CeRh5As3 (Cmcm, orthorhombic) / DFT (PBE) / site magnetic moment (max.): 0.85 μ_B / μ0M: 0.00 T / spin polarization ratio at the Fermi energy (absolute value): 0.0 % / energy gain of the FM state over the most stable alternative spin configuration: -4 meV per magnetic atom
Ta3CoGe (Pmc21, orthorhombic) / DFT (PBE) / total magnetic moment per atom: 0.00 μB per atom
Er2MgGe2 (P4/mbm) / DFT (r2SCAN) (remark: 4f moments left out) / total magnetic moment per atom: 0.00 μB per atom
Gd2CrO6 (I-42m, tetragonal) / DFT (r2SCAN) / average binding energy of interstitial Li: 2.52 eV atom⁻¹ / volumetric swelling on lithium uptake: 7.7 % / average Li intercalation voltage: 2.52 V / energy of the Li-filled structure relative to competing phases: 65 meV/atom / V_avg for Li intercalation: 2.52 V
Mn2V2O7 (manganese pyrovanadate) (Fdd2, orthorhombic) / DFT (r2SCAN) / theoretical Eg^dir: 1.29 eV [lab value: Mn2V2O7 (phase not stated): smallest direct gap 1.75 eV (film, optical direct transition)]
K4Y3U2S10 (R-3m, rhombohedral) / DFT (r2SCAN) / D_calc: 3.98 g/cm3 / decomposition energy (negative if stable): 18 meV/atom / cohesive energy (E_coh): 5.00 eV atom⁻¹ / density of states at the Fermi level: 0.20 per eV per atom
CaSO4 (calcium sulfate) (I-42m, tetragonal) / hybrid DFT (HSE06) / total magnetic moment per atom: 0.00 μB per atom
CuS2 (R-3m) / DFT (r2SCAN) / total magnetic moment per atom: 0.00 μB per atom